Computed values

NbTa3C2 in C2/m by DFT (r2SCAN) => calculated density 13.13 g/cm³, avg. NN distance r_NN 2.191 Å, cell length a 9.905 Å, unit-cell parameter b 6.239 Å, c 7.326 Å, ∠(a, c) of the conventional cell 132.5 degrees
Ir2AlB in Cmcm by PET-OMat-S (machine-learned potential) => bulk modulus 251 GPa
Zr3In intermetallic in P63/mmc, #194 by MACE-MPA-0 (machine-learned potential) => second-order elastic constant C44 44.67 GPa, Poisson's ratio from the Hill-averaged bulk and shear moduli 0.336, longitudinal acoustic velocity (polycrystalline average) 4.511 km/s, polycrystalline shear wave velocity 2.240 km/s, θ_D from the mean sound velocity 265.1 K
Ag2SrO2 in P-3m1, on the lattice of Na2SrO2 by MACE-MPA-0 (machine-learned potential) => second-order elastic constant C44 47.90 GPa, Poisson's ratio from the Hill-averaged bulk and shear moduli 0.355, longitudinal acoustic velocity (polycrystalline average) 4.572 km/s, polycrystalline shear wave velocity 2.169 km/s, θ_D from the mean sound velocity 290.2 K